Computed values

[DFT (LDA)] TiTaMoAl (space group F-43m, No. 216) (remark: doubtful): mean Fermi velocity = 2.438 10⁵ m/s
[DFT-r2SCAN] WRuNi2 (space group P4/mmm) (remark: doubtful): mean Fermi velocity = 2.813 10⁵ m/s
[LDA (VWN)] SrZn₂In (space group F-43m, No. 216) (remark: doubtful): mean Fermi velocity = 9.829 10⁵ m/s
[TM] ScInCdAl (space group Pmmm, No. 47) (remark: doubtful): mean Fermi velocity = 7.431 10⁵ m/s